SnTaNbO6 (space group Cm), -1% biaxial strain in the (001) plane by hybrid DFT (HSE06) => lowest optical phonon at the zone centre (negative if imaginary) -43.93 cm⁻¹
Sr2CdPbTe4 (space group P2/m) by DFT (PBEsol) (remark: doubtful) => hole mass (harmonic mean over directions) 0.698 m_e
Sr2Bi2O7 (space group Imma) by hybrid DFT (HSE06) => longest distance from O to its first shell of neighbours 2.130 Å
YGe2 (space group I4/mmm) by DFT (LDA) => lowest optical phonon at the zone centre (negative if imaginary) 110.3 cm⁻¹